{"compound": "Pt2SmGe2", "space_group": "P4/nmm", "method": "DFT-r2SCAN", "DOS near EF (about ±0.2 eV) [states/eV per atom]": 0.934, "near-EF spin polarization [%]": 59.61, "largest local spin magnetic moment μ_spin [Bohr magnetons]": 5.298}
{"compound": "VZrGe", "space_group": "I4/mmm", "system": "(001) face, 14.4 Å thick layer", "method": "DFT-HSE06", "DOS near EF (about ±0.2 eV) [states/eV per atom]": 0.358}
{"compound": "AlFe2Mo", "space_group": "Fm-3m", "method": "PBEsol+SOC", "remark": "not the ground state", "DOS near EF (about ±0.2 eV) [states/eV per atom]": 0.913, "largest local spin magnetic moment μ_spin [Bohr magnetons]": 0.444, "highest atom-resolved orbital moment mL in absolute value [Bohr magnetons]": 0.012}
{"compound": "Sn5Ag", "space_group": "Cmmm", "system": "(100) face, 5.0 Å thick layer", "method": "GAM", "DOS near EF (about ±0.2 eV) [states/eV per atom]": 0.417}
{"compound": "Pd8Cu", "system": "(110) film, about 12 Å thick ({100} on the underlying cubic axes), with Pt for the outermost Pd", "method": "DFT-HSE06", "DOS near EF (about ±0.2 eV) [states/eV per atom]": 0.904}
{"compound": "La2Sb", "space_group": "Pnma", "system": "(100) face, 10.3 Å thick layer", "method": "DFT-r2SCAN", "DOS near EF (about ±0.2 eV) [states/eV per atom]": 1.111}
{"compound": "Hf4C2SbAs", "space_group": "P-6m2", "method": "DFT-PBEsol", "DOS near EF (about ±0.2 eV) [states/eV per atom]": 0.458, "shear modulus (VRH average) [GPa]": 85.81, "VRH Young's modulus [GPa]": 219.7, "C11 [GPa]": 239.2, "C12 [GPa]": 124.8, "C13 [GPa]": 119.8}
{"compound": "Sc2MgB6", "system": "(10-10) slab, t_film ≈ 14 Å, surface ∥ parent {11-20}_hex, Zr replacing the outermost Sc", "method": "DFT-PBEsol", "DOS near EF (about ±0.2 eV) [states/eV per atom]": 0.305}
{"compound": "InRh3Mg2", "space_group": "Cmmm", "system": "(100) face, 11.0 Å thick layer", "method": "DFT (LDA)", "DOS near EF (about ±0.2 eV) [states/eV per atom]": 0.541}
{"compound": "CuCo3Nb2", "space_group": "Ama2", "system": "(110) face, 8.5 Å thick layer", "method": "HSE12s", "DOS near EF (about ±0.2 eV) [states/eV per atom]": 0.421, "near-EF spin polarization [%]": -1.08, "largest local spin magnetic moment μ_spin [Bohr magnetons]": 2.432}
{"compound": "NbHf3N4", "space_group": "R-3m", "method": "DFT-r2SCAN", "DOS near EF (about ±0.2 eV) [states/eV per atom]": 0.323}
{"compound": "SnCuPd4", "space_group": "C2/m", "system": "(010) face, 8.6 Å thick layer", "method": "DFT (LDA)", "DOS near EF (about ±0.2 eV) [states/eV per atom]": 0.431}
{"compound": "Mo3W2", "space_group": "I4/mmm", "system": "(110) face, 8.9 Å thick layer", "method": "MVS", "DOS near EF (about ±0.2 eV) [states/eV per atom]": 0.712}
{"compound": "AgAuPdCa", "space_group": "I-4m2", "method": "optB88-vdW", "DOS near EF (about ±0.2 eV) [states/eV per atom]": 0.261, "average vF [10⁵ m/s]": 8.918}
{"compound": "InZnLa2", "space_group": "P4/mmm", "system": "(110) face, 10.6 Å thick layer", "method": "HSE12", "remark": "doubtful: the cells may differ in a second way, such as a distortion that only some of them made, so their differences needn't come from the stated change", "DOS near EF (about ±0.2 eV) [states/eV per atom]": 0.553}
{"compound": "MgSc4C2S", "space_group": "P-6m2", "method": "DFT (LDA)", "DOS near EF (about ±0.2 eV) [states/eV per atom]": 0.548}